formula  space group  theory  result
C8H4N2  P2_1/c  r²SCAN+rVV10  B/G ratio 2.51; longitudinal speed of sound 3.79 km s⁻¹; shear wave velocity 1.93 km s⁻¹; vm 2.16 km s⁻¹; Debye temperature θD 291 K; lower limit of lattice thermal conductivity 0.87 W/m·K
CsGaBP2O8(OH)  P2_1/c  DFT (r2SCAN)  avg. Bader charge (Cs) 0.92 e; avg. Bader charge (Ga) 2.14 e; avg. Bader charge (H) 0.59 e; avg. Bader charge (B) 2.45 e; avg. Bader charge (P) 3.90 e; avg. Bader charge (O) -1.54 e